Calculated properties

[HSE06 on r2SCAN+rVV10 geometries] HfO2 in the tetragonal P42/nmc structure with Co replacing 3.12% of the cations, charge-balanced by vacancies on 1.56% of the O sites, zero stress, one Hf31CoO63 special quasirandom structure (SQS) (remark: not checked against measurements): theoretical electronic band gap (counting any defect levels) = 4.8 eV
[HSE06 on r2SCAN+rVV10 geometries] Sn-doped BaTiO3 perovskite (5 Sn replacing Ti per 8 f.u.), one quasi-random cell, stress-free, space group Amm2 (remark: not checked against measurements): theoretical electronic band gap = 3.9 eV
[G0W0@PBEsol on r2SCAN+rVV10 geometries] B1 MgO, (111) film, +2% epitaxial strain, R-3m structure (remark: not checked against measurements): theoretical electronic band gap = 7.3 eV
[HSE06 on r2SCAN+rVV10 geometries] P42/nmc tetragonal ZrO2 containing 6.25% cerium on the metal sites, polar-phase (001) in-plane lattice, ε∥ = -2%, this phase in its lowest-energy epitaxial orientation, single quasirandom Zr30Ce2O64 supercell (remark: not checked against measurements): theoretical electronic band gap (counting any defect levels) = 4.3 eV
[optB86b-vdW] 5-layer stack of MoS2 in AbA BcB CaC BcB AbA stacking, registry given bottom first, anions in caps (remark: not checked against measurements): theoretical electronic band gap = 1.0 eV
[PBEsol] zinc blende Ga0.75Sc0.25N with B on 8.33% of the cation sites, stress-free, one quasi-random Ga32Sc12B4N48 cell (remark: the same calculation in HSE06 missed its lab check): theoretical electronic band gap (counting any defect levels) = 1.8 eV
[r2SCAN] single layer of SnS-type GeSe, biaxial strain ε = +1%, relaxation started from a polar configuration (remark: not checked against measurements): theoretical electronic band gap = 1.9 eV
[DD-PBE0 on r2SCAN+rVV10 geometries] rutile TiO2 with 2 Al_Ti and 1 V_O per 8-f.u. cell, most stable configuration found, (110)-oriented film coherently strained on RuO2, Cm symmetry (remark: not checked against measurements): theoretical electronic band gap = 3.8 eV
[r2SCAN+rVV10] HfO2 in the tetragonal P42/nmc structure with La replacing 12.5% of the cations, charge-balanced by vacancies on 3.12% of the O sites, polar-phase (111) in-plane lattice, ε∥ = +2%, this phase in its lowest-energy epitaxial orientation, single quasirandom Hf28La4O62 supercell (remark: not checked against measurements; the tetragonal cell is distorted, and is tetragonal only on average): theoretical electronic band gap (counting any defect levels) = 4.6 eV
[HSE06 on r2SCAN+rVV10 geometries] Cd-substituted wurtzite ZnO (41.7% cation-site substitution), no applied stress, one quasirandom Zn28Cd20O48 supercell, lowest-energy route found for polarity inversion of 48 f.u., path unconstrained: theoretical electronic band gap (at the transition state) = 1.8 eV
[HSE06 on r2SCAN+rVV10 geometries] Hf0.5Zr0.5O2 in the tetragonal P42/nmc structure with Gd replacing 6.25% of the cations, charge-balanced by vacancies on 1.56% of the O sites, polar-phase (001) in-plane lattice, ε∥ = -3%, this phase in its lowest-energy epitaxial orientation, single quasirandom Hf15Zr15Gd2O63 supercell (remark: not checked against measurements; 4f levels left out): theoretical electronic band gap (counting any defect levels) = 5.7 eV
[HSE06 on r2SCAN+rVV10 geometries] polar o-ZrO2 with 6.25% of the cations replaced by Ge, (001) film with εxx = εyy = +1% in the film plane, one Zr30Ge2O64 SQS supercell, all polar units switched together via the tetragonal phase (remark: the tetragonal structure is distorted): theoretical electronic band gap (at the transition state) = 5.6 eV
[HSE06 on r2SCAN+rVV10 geometries] wurtzite GaN co-doped with Sr (12.5% of cation sites) and Ti (12.5% of cation sites), zero stress, one Ga36Sr6Ti6N48 special quasirandom structure (SQS) (remark: this method missed its lab check): theoretical electronic band gap (counting any defect levels) = 2.3 eV
[HSE06 on r2SCAN+rVV10 geometries] perovskite phase of SrTiO3, (001) film at +3% biaxial strain, space group Ima2 (remark: not checked against measurements): theoretical electronic band gap = 3.9 eV
[HSE06 on r2SCAN+rVV10 geometries] wurtzite Al0.75Sc0.25N doped with Zr (6.25% of cation sites), charge-compensated by cation vacancies (2.08% of cation sites), (0001) growth plane, -1% biaxial strain, disorder represented by a single quasi-random Al32Sc12Zr3N48 supercell (remark: this method missed its lab check): theoretical electronic band gap (counting any defect levels) = 3.6 eV
[PBEsol] Er-doped m-HfO2 (P21/c), 18.8 cat% Er, with 4.69% compensating O vacancies, zero stress, one Hf26Er6O61 special quasirandom structure (SQS) (remark: not checked against measurements; 4f levels left out): theoretical electronic band gap (counting any defect levels) = 3.8 eV